Relaxed structures from a DFT study of the reaction SiH3N(CH3)2* → N(CH3)2* + SiH3* on Ru/Si-terminated CsCl-type RuSi(110) precovered with 2.1 tmm per nm²

They can include metastable forms and reference structures, such as a clean host or a free molecule. Learned potentials proposed many of the starting structures, and made any amorphous part.

A slab (C8H12Ru32Si32), relaxed in rev-vdW-DF2 with the first 32 atoms held:
84
Lattice="10.1525 0 0 -3.3842 9.5719 0 0 0 22.5" pbc="T T F"
Ru 0.846 1.196 6
Si 3.384 1.196 6
Ru 5.922 1.196 6
Si 8.46 1.196 6
Si 0 3.59 6
Ru 2.538 3.59 6
Si 5.076 3.59 6
Ru 7.614 3.59 6
Ru -0.846 5.982 6
Si 1.692 5.982 6
Ru 4.23 5.982 6
Si 6.768 5.982 6
Si -1.692 8.375 6
Ru 0.846 8.375 6
Si 3.384 8.375 6
Ru 5.922 8.375 6
Si 0 0 8.072
Ru 2.538 0 8.072
Si 5.076 0 8.072
Ru 7.614 0 8.072
Ru -0.846 2.393 8.072
Si 1.692 2.393 8.072
Ru 4.23 2.393 8.072
Si 6.768 2.393 8.072
Si -1.692 4.786 8.072
Ru 0.846 4.786 8.072
Si 3.384 4.786 8.072
Ru 5.922 4.786 8.072
Ru -2.538 7.179 8.072
Si 0 7.179 8.072
Ru 2.538 7.179 8.072
Si 5.076 7.179 8.072
Ru 0.833 1.176 10.109
Ru 5.892 1.216 10.092
Ru 2.553 3.61 10.108
Ru 7.638 3.569 10.111
Ru -0.819 5.966 10.111
Ru 4.239 5.978 10.073
Si 6.753 5.993 10.142
Ru 0.819 8.397 10.092
Si 3.4 8.365 10.144
Ru 5.93 8.369 10.074
Si 8.473 1.181 10.19
Si 5.067 3.6 10.193
Si 1.711 5.976 10.19
Si -1.705 8.381 10.194
Si 3.344 1.225 10.27
Si 0.046 3.556 10.264
Ru 5.898 4.831 12.103
Ru 2.576 7.191 12.098
Ru 7.564 7.186 12.104
Ru 4.231 9.532 12.098
Si 6.751 2.344 12.159
Ru 4.26 2.373 12.239
Ru 9.275 2.41 12.249
Ru 0.821 4.809 12.249
Si 8.4 4.828 12.165
Si 0.041 7.21 12.158
Ru -0.814 9.548 12.24
Si 1.755 9.528 12.163
Si 0.033 0.06 12.261
Si 3.338 4.735 12.261
Si 5.063 7.189 12.271
Si 1.63 2.434 12.831
C 7.921 5.173 14.166
C 8.918 2.904 14.446
C -1.051 4.335 14.412
C 0.239 4.981 14.444
C 4.462 1.977 14.469
H 6.964 4.734 14.484
H -2.134 6.221 14.483
C -0.368 9.478 14.474
C 3.197 1.32 14.57
H 5.343 1.36 14.668
C 1.983 2.169 14.715
H 7.911 2.587 14.732
H 0.205 6.037 14.732
H 0.516 8.862 14.666
H 4.511 2.974 14.919
H -1.287 9.087 14.921
H -0.469 2.345 14.981
H 1.021 4.444 14.979
H 1.185 1.622 15.233
H 2.219 3.095 15.257
